silver orthosilicate(001) in P42/n, 4.6 Å film
functional: DFT-r2SCAN
surface energy: 0.69 J/m²

NbMo2WC4 in Imm2
functional: DFT-r2SCAN
formation energy: -0.22 eV per atom

V2Ru2Ga in Cmcm
functional: optB86b-vdW
remark: doubtful: it includes the strain energy of another functional's geometry
formation energy: -0.33 eV per atom

B2 ScAl in Pm-3m
functional: HSE03
theoretical band gap: 0.00 eV

ScLaO2S in Cmcm
functional: DFT-PBEsol
theoretical band gap: 2.46 eV

W3Cr2N5 in P-6m2, neutral N vacancy (next to 6 W), 40-atom cell
functional: DFT-r2SCAN
mean outward shift of the defect site's first shell of neighbours: -0.041 Å
largest shift of a host atom: 0.098 Å

NiCo2HfSi5 in P3m1, tin atom occupying a silicon lattice site (site 5 of 5), 1 in 20
functional: DFT-r2SCAN
lattice constant a: 3.887 Å
lattice constant c: 9.706 Å
mean distance from the doped site to its 4 nearest neighbours: 2.478 Å
change in volume per atom: 2.014 %

Ni4MgP2(10-11) in R-3m, 9.7 Å film
functional: HSE12
remark: doubtful: it includes the strain energy of another functional's geometry
surface energy: 1.38 J/m²